Computed values

Calculations on the (221) face of intermetallic TiZn2Sn (P4/mmm, #123) with r2SCAN yield a specific surface energy of 1.09 J/m2.
Calculations on the (110) face of intermetallic YTaPt2Sn2 (I-42d, #122) with r2SCAN yield a specific surface energy of 1.78 J/m2.
Calculations on the (110) face of Cs2PdI2Cl4 (I4/mmm, #139) with r2SCAN+rVV10 yield a specific surface energy of 0.28 J/m2.
With r2SCAN+rVV10, we obtain for the (21-34) surface of Sn2AsTe (R-3m) a specific surface energy of 0.47 J/m2.